Calculated properties

the reaction Mo((CH3)3CN)2(C2H5)Cl* + H* → Mo((CH3)3CN)2Cl* + C2H6* on Mo(110) by rev-vdW-DF2 (remark: this method missed its lab check; a bond is so stretched that an adsorbate may be little more than its pieces; the barrier may be far too high, as the path may not begin at the reactant's lowest pose) → activation barrier from the separately adsorbed reactants 1.08 eV
reaction Ru(hfac)2(CO)2* + H* → Ru(hfac)(CO)2* + Hhfac* on Ru(0001), Hhfac: hexafluoroacetylacetone (enol), hfac: hexafluoroacetylacetonate by optB88-vdW//rev-vdW-DF2 (remark: the same calculation in rev-vdW-DF2 missed its lab check; only an estimate, as no saddle converged) → activation barrier from the separately adsorbed reactants 1.91 eV